{"compound": "oxygen vacancy in amorphous In–Ga–O (In:Ga = 3:1)", "system": "mean over O sites whose first shell is 2 In + 1 Ga", "method": "r2SCAN", "remark": "a learned potential made the glass; not checked against measurements", "energy referenced to the average over O sites, charge +2 [eV]": 0.06}